Simulation summary

Q: What does r2SCAN+rVV10 give for RuWO₅ (C2, monoclinic)?
A: The calculated density is 7.75 g/cc, the ΔE vs. competing phases is 47 meV/atom, the E_coh is 6.01 eV atom⁻¹ and the density of states at the Fermi energy is 0.14 per eV per atom.

Q: What does r2SCAN+rVV10 give for Ca₄HfSi₄O₁₄·5H₂O (P1, triclinic)?
A: The calculated density is 3.28 g/cc, the ΔE vs. competing phases is 46 meV/atom and the E_coh is 5.39 eV atom⁻¹.

Task: estimate the r2SCAN+U result for Y₃NiO₆ (P1̄, triclinic).
Answer: calculated density 5.26 g/cc and ΔE vs. competing phases 77 meV/atom

Task: estimate the r2SCAN meta-GGA result for Hf₂GeO₆ (I4₁/a, tetragonal).
Answer: calculated density 9.11 g/cc, ΔE vs. competing phases 22 meV/atom and E_coh 6.87 eV atom⁻¹

Task: estimate the r2SCAN meta-GGA result for CaMo (P2₁/m, monoclinic).
Answer: calculated density 3.86 g/cc, ΔE vs. competing phases 68 meV/atom, E_coh 3.79 eV atom⁻¹ and density of states at the Fermi energy 0.51 per eV per atom

Q: What does r2SCAN meta-GGA give for Cu₂GaGe (Fm3̄m, cubic)?
A: The calculated density is 7.84 g/cc, the ΔE vs. competing phases is 314 meV/atom, the E_coh is 3.40 eV atom⁻¹ and the density of states at the Fermi energy is 0.42 per eV per atom.

Task: estimate the r2SCAN+rVV10 result for Zn₂In₂Se₅ (C2, monoclinic).
Answer: calculated density 5.39 g/cc, ΔE vs. competing phases 11 meV/atom and E_coh 3.21 eV atom⁻¹

Task: estimate the r2SCAN meta-GGA result for Sc₂SnO₅ (P1̄, triclinic) (NM calculation).
Answer: calculated density 5.11 g/cc and E_coh 6.25 eV atom⁻¹